Pb6S5 (0 1 0) (C2/m, #12), terminated by half a layer of Pb2S over Pb2S and S by r2SCAN+rVV10 → surface energy per unit area 0.37 J m⁻²
monoclinic WO3 (P21/c, #14), H interstitial, optimal growth conditions for forming the defect by r2SCAN with HSE06 band edges → E_form (E_F at midgap) -1.00 eV
B3 AlAs, C–O defect pair (C_As–O_As) by HSE06 → binding energy E_b for Fermi level at the valence band maximum (isolated defects minus complex) 0.72 eV, binding energy E_b for Fermi level in the middle of the gap (isolated defects minus complex) 0.72 eV, binding energy E_b for Fermi level at the conduction band minimum (isolated defects minus complex) -0.08 eV, binding energy E_b for neutral pair from neutral constituents (isolated defects minus complex) 2.14 eV
Zn2Si2AsP3 (C2, #5), Si antisite on the Zn site by r2SCAN with HSE06 band edges → full width at half maximum of the emission band at room temperature for hole capture at charge +1 0.32 eV
CdBeS2 (Pna21, #33), In dopant on a Cd site by r2SCAN with HSE06 band edges → N_unpaired (q = +1) 0.00, N_unpaired (q = 0) 1, N_unpaired (q = -1) 0.00
Zn0.125Mg0.875TiO3 (R-3), random alloy by r2SCAN → mean nearest-neighbor Zn–O bond distance 2.12 Å, mean nearest-neighbor Mg–O bond distance 2.10 Å
β-PtO2 (Pnnm), (100) surface, ending in O over Pt by r2SCAN → work function φ 7.18 eV
AuTaTe5 (0 1 0) (Cmcm, #63), terminated by Te over 4 Te by r2SCAN+rVV10 → surface energy per unit area 0.16 J m⁻²
o-P2O5 (1 1 0), terminated by O over O and P by r2SCAN → surface energy per unit area 0.92 J m⁻²
BeAs2 (C2/c, #15), S dopant on an As site, 8f site at (0.17, 0.06, 0.93), most favorable growth conditions for the defect by r2SCAN with HSE06 band edges → E_form (E_F at midgap) 1.92 eV
Ca4GeN4 (P21/c, #14), H interstitial by HSE06 → charge-state transition level (+1/-1) referenced to the VBM 1.77 eV, charge-state transition level (+1/-1) under the CBM 0.69 eV
Cu2HfSe3 (C2/m), Hf vacancy by HSE06 → charge-state transition level (0/-1) referenced to the VBM 0.33 eV, charge-state transition level (0/-1) under the CBM 0.94 eV
HfSnO4 (Cmmm, #65), O self-interstitial, optimal growth conditions for forming the defect by r2SCAN with HSE06 band edges (remark: further charges may be stable) → E_form (E_F at midgap) 3.17 eV
Ca4MgTe5 (R-3m), (10-14) surface, ending in Te (out of CaTe) over Ca (out of CaTe), Te (out of CaTe), Ca (out of CaTe) and MgTe by r2SCAN+rVV10 → surface energy per unit area 0.63 J m⁻²
CdGeP2 chalcopyrite, In dopant on a Cd site, optimal growth conditions for forming the defect by r2SCAN with HSE06 band edges → E_form (E_F at midgap) 0.19 eV
bixbyite Sc2O3, Zr–vacancy defect pair (Zr_Sc–V_Sc) by HSE06 (remark: the host may rearrange around Zr_Sc–v_Sc(+2)) → net spin moment at charge +2 2 μ_B
CuMg2GaS4 (I-42m, #121), Li dopant on a Mg site by r2SCAN with HSE06 band edges (remark: further charges may be stable) → N_unpaired (q = 0) 1, N_unpaired (q = -1) 0.00
SiSeS (0 1 0) (Ima2, #46), terminated by Se over S by r2SCAN+rVV10 → directionally averaged tensile surface stress 0.0 N/m
Mg2ZnN2 (I4/mmm, #139), N self-interstitial by r2SCAN with HSE06 band edges → ZPL energy for hole capture by the 0 charge state 0.73 eV, structural relaxation energy after a defect of charge 0 captures a hole 0.60 eV, mean phonon energy of the q → q + 1 hole-capture transition with q = 0 64 meV, classical barrier ΔE_b for non-radiative hole capture in the 0 charge state 0.01 eV
GaxB1−xN (x = 0.923) (F-43m, #216), random solid solution by r2SCAN → volume 10.9 Å³/atom
cubic Rb2S (1 1 1), terminated by Rb over S by r2SCAN+rVV10 → surface energy per unit area 0.23 J m⁻²
cubic ZnS, Na–vacancy defect pair (Na_Zn–V_S) by r2SCAN → metastable charge-state transition level (+1/0) referenced to the VBM 1.74 eV, metastable charge-state transition level (0/-1) referenced to the VBM 1.16 eV
HfS2 (Fd-3m, #227), Sc dopant on a Hf site by HSE06 → charge-state transition level (+1/-1) referenced to the VBM 0.19 eV, charge-state transition level (+1/-1) under the CBM 1.25 eV
Ca3IrIn3Sn2 (10-10) (P-62m, #189), terminated by Ca over Sn by r2SCAN → surface energy per unit area 0.78 J m⁻²
Al4CO4 (Cmc21, #36), vacancy on the C sublattice by HSE06 (remark: further charges may be stable) → charge-state transition level (-1/-2) referenced to the VBM 5.18 eV, charge-state transition level (-1/-2) under the CBM 0.01 eV
Sn2O(CN2) (Pccn), interstitial Sn by r2SCAN with HSE06 band edges (remark: further charges may be stable) → charge-state transition level (+2/0) referenced to the VBM 0.59 eV, charge-state transition level (+2/0) under the CBM 1.41 eV, charge-state transition level (0/-2) referenced to the VBM 1.64 eV, charge-state transition level (0/-2) under the CBM 0.36 eV
BiTiNbO6 (0 0 1) (P1, #1), terminated by half a layer of Bi over O and O, from the bulk band edges by r2SCAN → conduction band minimum below the vacuum level 2.96 eV
ordered GaAs0.75P0.25 (2 1 0) (P-43m, #215), terminated by half a layer of As over 2 Ga, from the bulk band edges by r2SCAN → ionization energy 4.98 eV
HfZrO4 (Pc), Al on Zr's site next to Ga on Hf's site, an ordered alloy by r2SCAN (remark: some electrons of Al_Zr–Ga_Hf(-4) may be the host's own; the host may rearrange around Al_Zr–Ga_Hf(-4)) → charge-state transition level (-2/-4) referenced to the VBM 4.65 eV
Sc2Hf3N4 (P-3m1) by r2SCAN → volume 12.8 Å³/atom
Sn5S6 (1 0 -1) (C2/m, #12), terminated by Sn5S6 over Sn5S6 by r2SCAN+rVV10 → out-of-plane displacement of outer tin atoms (positive away from the slab centre) -0.05 Å
B2 PdCu (Pm-3m), (111) surface, ending in half a plane of Pd over Cu by r2SCAN → out-of-plane displacement of outer palladium atoms (positive away from the slab centre) -0.19 Å